Computed values

* Al8Ge [I4/mmm], interstitial O: revTPSS relaxation volume of one O interstitial 9.9 Å^3, change in total magnetization of the cell upon insertion of one O atom 0.00 μB
* Cd4ZnO5 [R3m], interstitial O: r²SCAN relaxation volume of one O interstitial 10.7 Å^3, change in total magnetization of the cell upon insertion of one O atom 0.00 μB
* Mg2Pt6B [P4/mmm, tetragonal], interstitial O: r²SCAN relaxation volume of one O interstitial 8.9 Å^3, change in total magnetization of the cell upon insertion of one O atom 0.00 μB
* Sc3C4 [P4/mnc, tetragonal], interstitial O: r²SCAN relaxation volume of one O interstitial 5.7 Å^3, change in total magnetization of the cell upon insertion of one O atom 0.00 μB